Calculated properties

[HSEsol] Hf8Fe3Ni [P422]: electronic density of states near the Fermi level (within about 0.4 eV) = 0.576 states/eV per atom
[revPBE0] SrB₂PtO₆ [R3̄, no. 148]: calculated band gap = 4.81 eV
[HSE] Sn3As4 [P-43m] (remark: doubtful: it includes the strain energy of another functional's geometry): formation enthalpy = -0.06 eV atom⁻¹
[GGA-PBEsol] Al3PAsSb [C2221]: atomic volume = 23.9 Å³ per atom